First-principles data

| compound | space group | theory | average volume per atom [A^3/atom] |
|---|---|---|---|
| orthorhombic erbium gallium silicide (Er15Ga2Si14) | Immm, #71 | r²SCAN+rVV10 | 20.6 |
| NiCu7 | Fm-3m | r2SCAN | 11.3 |
| cubic indium aluminum nitride (InAl3N4) | P-43m, #215 | r2SCAN | 11.6 |
| tetragonal indium aluminum arsenide (InAl3As4) | I-42m, #121 | r²SCAN+rVV10 | 23.9 |